Calculated properties

Formula & Space group & Theory & Density of states N(E) averaged over approximately EF ± 0.4 eV [states/eV per atom] \\
\hline
Nb2IrAl3 & P63/mmc, #194 & r2SCAN & 0.511 \\